compound; symmetry; case; functional; remark; result
Al1 C1 V2; P63/mmc, No. 194; Cr interstitial defect; DFT (r2SCAN); not checked against measurements; solution energy (against bulk Cr) 4.20 eV
an extra Ga atom in amorphous Ga2O3; -; charge +3, Fermi level at mid-gap, mean over cells' lowest sites; PBEsol on r2SCAN geometries; "not checked against measurements; a learned potential made the glass"; "solution energy (against bulk Ga) -2.95 eV; solution energy (against a free Ga atom) -6.02 eV"
Si-rich a-SiN:H with 13 at.% H (Si52N56H16 model); -; one Ar atom, site of lowest insertion energy in one supercell, nearest atom of the unperturbed glass 2.47 Å from its center, tightest contact Ar–H 2.62 Å; PBE0-D3(BJ) on r2SCAN+rVV10 geometries; "not checked against measurements; the glass is a bond-switching model"; solution energy (from the free gas, negative if bound) -0.02 eV
amorphous Al3O3N; -; one N2 molecule, at one cell's lowest site, centred 2.11 Å from the nearest atom of the undisturbed glass, closest contact N to Al 2.33 Å; r2SCAN on r2SCAN+rVV10 geometries; "not checked against measurements; a learned potential made the glass; for the intact gas, which may also react with the glass"; solution energy (from the free gas, negative if bound) 2.61 eV
Y2Si2O7 in non-crystalline form; -; one Ar atom, site of lowest insertion energy in one supercell, nearest atom of the unperturbed glass 2.56 Å from its center, tightest contact Ar–O 2.74 Å; r2SCAN on r2SCAN+rVV10 geometries; "not checked against measurements; a learned potential made the glass"; solution energy (from the free gas, negative if bound) 0.58 eV
C2 Si1 Ti3; P63/mmc, No. 194; Au atom occupying a Si lattice site; RPBE on r2SCAN geometries; not checked against measurements; solution energy (against bulk Au and bulk Si) 0.76 eV
TiSi; Pnma; interstitial Os; optB86b-vdW on r2SCAN geometries; not checked against measurements; solution energy (against bulk Os) 4.21 eV
TiN; Fm-3m; Rh on N's site; PBEsol on r2SCAN geometries; not checked against measurements; solution energy (against bulk Rh and N2) 7.01 eV
extra Sc atom in fluorosilicate glass (SiOF) with 7% F; -; charge +1, Fermi level at the gap centre, ⟨lowest-energy site⟩ averaged over the simulation cells; r2SCAN+rVV10 on r2SCAN geometries; "not checked against measurements; the glass is a bond-switching model"; "solution energy (against bulk Sc) -0.95 eV; solution energy (against a free Sc atom) -5.15 eV"
yttrium interstitial in amorphous In2O3; -; charge +3, Fermi level at the gap centre, ⟨lowest-energy site⟩ averaged over the simulation cells; r2SCAN+rVV10 on r2SCAN geometries; "not checked against measurements; a learned potential made the glass"; "solution energy (against bulk Y) -8.89 eV; solution energy (against a free Y atom) -13.23 eV"
Rh1 Si1; Pnma, No. 62; K atom occupying a Si lattice site; RPBE on r2SCAN geometries; not checked against measurements; solution energy (against bulk K and bulk Si) 5.68 eV
Si2 Ta1; P6222, No. 180; C interstitial defect, minimum-energy position, 2 Si and 1 Ta around C, diamond as the C reservoir; RPBE on rescaled r2SCAN geometries; not checked against measurements; solution energy (without zero-point energy) 3.27 eV
Ir1 Si1; Pnma, No. 62; Ni interstitial defect; RPBE on r2SCAN geometries; not checked against measurements; solution energy (against bulk Ni) 0.76 eV
B2 Ta1; P6/mmm, No. 191; Nb atom occupying a Ta lattice site; RPBE on r2SCAN geometries; not checked against measurements; solution energy (against bulk Nb and bulk Ta) -0.30 eV
Ta2AlC; P63/mmc; Os on Ta's site; PBEsol on r2SCAN geometries; not checked against measurements; solution energy (against bulk Os and bulk Ta) 2.07 eV
an extra Ni atom in amorphous Al2SiO5; -; charge +3, Fermi level at mid-gap, mean over cells' lowest sites; DFT (r2SCAN); "not checked against measurements; a learned potential made the glass"; "solution energy (against bulk Ni) 5.23 eV; solution energy (against a free Ni atom) 0.64 eV"